- Mn3IrRhSe8 [Cm]: r²SCAN+rVV10 (remark: not the ground state; doubtful: it includes the strain energy of another functional's geometry) ΔHf -0.57 eV/atom
- Zr4Zn3Al [P4/mmm], (110) surface, 8.6 Å film: HSE06 computed band gap 0.00 eV
- iron(II) pyrophosphate (010) surface [#12], 4.0 Å slab: HSE06 largest single-site spin moment (m_max) 3.558 Bohr magnetons
- W₂TaCN₂ [#156], neutral W vacancy (next to 6 N), cell size N_atoms = 24: r2SCAN average outward displacement of the defect's nearest neighbors 0.063 angstrom, largest displacement magnitude among host-lattice atoms 0.132 angstrom